* lanthanum nickel tin phosphide LaNi$_2$SnP, thin (100)-oriented layer, ca. 11 Å thick, in the ordered crystal's own setting, outermost La sites occupied by Y: r²SCAN work function 4.21 eV
* Ni$_4$GeSi (Pmn2$_1$, No. 31): LDA (remark: doubtful: it includes the strain energy of another functional's geometry) energy of formation -0.46 eV/atom
* Sc-Zr-Ni compound Sc$_4$ZrNi$_5$ (P4/mmm, No. 123): PBEsol theoretical band gap 0.00 eV
* sodium ruthenium lead oxide NaRuPb$_2$O$_6$ (P2$_1$/c, No. 14): PBEsol density of states within about 0.4 eV of the Fermi level 0.345 states/eV per atom, spin polarisation near the Fermi level 17.45 %, largest spin moment on one atom 0.712 μB
* PbSnSeTe (P2/m), neutral Pb-on-Sn antisite, 32-atom cell, from the pure elements: OFR2 (remark: doubtful: it includes the strain energy of another functional's geometry) defect formation energy -0.58 eV
* sodium yttrium silver selenide NaY$_2$AgSe$_4$ (P2/m, No. 10), neutral V$_\text{Ag}$, 32-atom supercell, referenced to the pure elements: PBEsol defect formation energy 0.54 eV
* Mg-La-Pd-Zn compound MgLaPd$_2$Zn (I$\bar{4}$m2, No. 119), neutral V$_\text{Mg}$, 25-atom supercell: r2SCAN+SOC density of states within about 0.4 eV of the Fermi level 0.472 states/eV per atom
* stannite SnZnAg$_2$S$_4$, Mg$_\text{Sn}$, 1 of 4 replaced: HSE06 (remark: doubtful) net spin moment of the cell 2 μB
* W-Ru compound W$_3$Ru (Pm$\bar{3}$n, No. 223), Nb$_\text{W}$, 1 of 24 replaced: PET-OMAD-S (machine-learned potential) substitution energy -0.40 eV
* ZrSnS4 (C2/c), sheet, 2 layers: rev-vdW-DF2 ionization energy 6.86 eV
* BaHfAs2 (R-3m), (11-20) surface, 8.0 Å film: r²SCAN surface energy 0.75 J/m2
* sodium rhodium selenide NaRhSe$_2$ (R3m, No. 160): HSE06 (remark: doubtful: it includes the strain energy of another functional's geometry) energy of formation -0.90 eV/atom
* zirconium nickel silicide Zr$_2$NiSi$_3$ (Fmmm, No. 69), Sc$_\text{Zr}$ (next to 2 Ni and 10 Si), 1 of 8 replaced: HSE06 density of states within about 0.4 eV of the Fermi level 0.238 states/eV per atom
* Sc-Ag-Zn-Al compound Sc$_4$AgZn$_2$Al (R$\bar{3}$m, No. 166): vdW-DF3-opt2 density of states within about 0.4 eV of the Fermi level 0.837 states/eV per atom
* WNbSi$_3$C$_5$ (P3m1, No. 156), neutral V$_\text{C}$ (site 4 of 5), 40-atom supercell, referenced to the pure elements: PBEsol defect formation energy 0.05 eV
* beta-LiPb (Pm-3m), Ni substituting for Li, 12.5% Ni: PBEsol (remark: doubtful) density of states within about 0.4 eV of the Fermi level 0.434 states/eV per atom
* Cu4O3 (I41/amd), Mo substituting for Cu (2-fold site), 1 in 16: r²SCAN density of states within about 0.4 eV of the Fermi level 0.258 states/eV per atom
* Ba-Au-Cu compound Ba$_2$AuCu (Amm2, No. 38), (010) face, slab thickness = 11.3 Å: HSE06 (remark: doubtful: it includes the strain energy of another functional's geometry) surface energy 0.51 J/m2
* hafnium tungsten oxide HfWO$_4$ (I4$_1$md, No. 109), (110) face, slab thickness = 9.6 Å: r²SCAN ionization energy 4.36 eV
* delafossite CuSmO$_2$(11$\bar{2}$0), slab thickness = 3.6 Å: N12 electron affinity 3.88 eV
* CdMg$_2$S$_2$Se (Cmc2$_1$, No. 36): r²SCAN onset of strong absorption (10 per μm) 4.036 eV, reflectance at 589 nm 15.23 %, refractive index at 589 nm 2.280, extinction coefficient at 589 nm 0.000, refractive index at 193 nm 2.439, extinction coefficient at 193 nm 1.375
* Pd-Ni compound Pd$_5$Ni (P4/mmm, No. 123): r²SCAN volume 14.3 Å³/atom
* calcium lanthanum selenide CaLaSe$_2$ (P4/mmm, No. 123): r²SCAN energy of formation -2.24 eV/atom
* Sc-Ag-Ga compound ScAgGa (P6$_3$/mmc, No. 194): r2SCAN+SOC density of states within about 0.4 eV of the Fermi level 0.624 states/eV per atom
* nickel indium antimonide Ni$_6$InSb (P$\bar{6}$m2, No. 187), neutral V$_\text{Ni}$ (site 2 of 2), 24-atom supercell, referenced to the pure elements: r²SCAN defect formation energy 0.61 eV
* HfCoNiIn (F-43m): r²SCAN lattice constant a 6.258 Å
* InNb$_4$C$_2$O (P$\bar{6}$m2, No. 187), neutral V$_\text{In}$, 32-atom supercell: r²SCAN mean outward shift of the defect site's first shell of neighbours -0.010 Å, largest shift of a host atom 0.151 Å
* NbS$_2$F$_2$ (P$\bar{1}$, No. 2), 2D form, thickness of 2 layers: rVV10 cleavage energy 0.33 J/m2
* copper silver iridium bromide CuAgIrBr$_6$ (R3, No. 146): r2SCAN+D3(BJ)-ATM density of states within about 0.4 eV of the Fermi level 0.625 states/eV per atom, spin polarisation near the Fermi level -40.41 %, largest spin moment on one atom 0.387 μB
* cubic AgCl6Cs2Ir (Fm-3m), neutral cesium vacancy, 30-atom cell, from the pure elements: HSE06 (remark: doubtful: it includes the strain energy of another functional's geometry) defect formation energy 5.01 eV
* Zn$_2$PN$_3$ (Cmc2$_1$, No. 36), Se$_\text{N}$ (next to 1 P), 1 of 18 replaced: r²SCAN substitution energy 4.06 eV
* Nb-Mo-Sn compound Nb$_5$MoSn$_2$ (P$\bar{4}$m2, No. 115), vanadium substitutional on niobium (site 1 of 2), 5% V substitution: HSE06 density of states within about 0.4 eV of the Fermi level 0.762 states/eV per atom